DFT results

When a Mg-on-In antisite defect in InMg2AgS4 in I-42m, #121 is calculated with r2SCAN with HSE06 band edges, the (0/-1) charge transition level above the VBM is 0.67 eV and the (0/-1) charge transition level below the CBM is 2.15 eV. We ran HSE06 on a substitutional Tb impurity at the Sn site in Janus SnSeS in P3m1, #156 (remark: further charges may be stable; 4f levels left out) and found that its (+1/0) charge transition level above the VBM is 0.12 eV, its (+1/0) charge transition level below the CBM is 1.50 eV, its (0/-1) charge transition level above the VBM is 0.49 eV and its (0/-1) charge transition level below the CBM is 1.13 eV. We ran r2SCAN+rVV10 with HSE06 band edges on a substitutional Si impurity at the Al site in ordered AgGa0.5Al0.5Te2 in I-4, #82 (remark: further charges may be stable) and found that its (+1/-1) charge transition level above the VBM is 1.22 eV and its (+1/-1) charge transition level below the CBM is 0.42 eV. We ran HSE06 on a substitutional F impurity at the Se site in ordered ZnTe0.5Se0.5 in I-42d, #122 and found that its (+1/-1) charge transition level above the VBM is 1.57 eV and its (+1/-1) charge transition level below the CBM is 0.71 eV. We ran r2SCAN with HSE06 band edges on a substitutional Mg impurity at the Ga site in ordered In1.5Ga0.5O3 in Ia-3, #206 (remark: further charges may be stable) and found that its (0/-1) charge transition level above the VBM is 0.80 eV and its (0/-1) charge transition level below the CBM is 1.94 eV. We ran r2SCAN with HSE06 band edges on a substitutional N impurity at the S site in HfKS2F in P2_1/m, #11 (site 2e at 0.68 0.25 0.97) (remark: further charges may be stable) and found that its (+3/+1) charge transition level above the VBM is 0.39 eV, its (+3/+1) charge transition level below the CBM is 2.36 eV, its (+1/0) charge transition level above the VBM is 0.58 eV, its (+1/0) charge transition level below the CBM is 2.17 eV, its (0/-1) charge transition level above the VBM is 0.59 eV and its (0/-1) charge transition level below the CBM is 2.16 eV. When a Ga-on-In antisite defect in GaInO3 in R-3, #148 is calculated with HSE06, the (+2/+1) charge transition level above the VBM is 0.01 eV, the (+2/+1) charge transition level below the CBM is 3.41 eV, the (+1/0) charge transition level above the VBM is 0.52 eV and the (+1/0) charge transition level below the CBM is 2.90 eV. We ran r2SCAN with HSE06 band edges on interstitial H in MgZn2(AsO4)2 in P21/c and found that its (+1/-1) charge transition level above the VBM is 3.72 eV and its (+1/-1) charge transition level below the CBM is 1.17 eV. When a substitutional F impurity at the Se site in ordered W0.5Mo0.5SeS in P-6m2, #187 is calculated with r2SCAN+rVV10 with HSE06 band edges, the (+1/0) charge transition level above the VBM is 0.88 eV and the (+1/0) charge transition level below the CBM is 0.37 eV. When the H interstitial in InMgYS4 in Imma, #74 is calculated with HSE06, the (+1/0) charge transition level above the VBM is 1.70 eV and the (+1/0) charge transition level below the CBM is 0.02 eV. When Mg on C's site in C in Fd-3m is calculated with r²SCAN, the (+1/0) charge transition level above the VBM is 0.88 eV, the (0/-1) charge transition level above the VBM is 1.68 eV and the (-1/-2) charge transition level above the VBM is 2.50 eV. We ran r2SCAN with HSE06 band edges on a vacancy on the O sublattice in GaBi25O39 in P1, #1 (site 1a at 0.97 0.59 0.1) (remark: further charges may be stable) and found that its (+2/0) charge transition level above the VBM is 2.62 eV and its (+2/0) charge transition level below the CBM is 0.80 eV.